Calculated properties

Calculations on FeCo2Al3 (I4/mmm, #139) with EAM (force field) yield a bulk modulus of 128 GPa.
Calculations on VCrGaC (P-3m1, #164) with r²SCAN yield a bulk modulus of 199 GPa.
Calculations on CaTlO6I (P312) (on the lattice of BaTlO6I) with r²SCAN yield a bulk modulus of 38 GPa.
With r²SCAN, we obtain for CsScS2 (P63/mmc, #194) (cell parameters taken from CsTmS2) a bulk modulus of 33 GPa.
With GGA-PBEsol, we obtain for Na2HgGeS4 (I-42m, #121) a bulk modulus of 39 GPa.
Calculations on LaCoAs (I41md, #109) with r²SCAN yield a bulk modulus of 107 GPa.
With MACE-MPA-0 (machine-learned potential), we obtain for MnPt14Sn (P4/mmm, #123) a bulk modulus of 231 GPa.
With PET-MAD-S 1.6 (machine-learned potential), we obtain for MgPd5Ag2 (I4/mmm, #139) a bulk modulus of 122 GPa.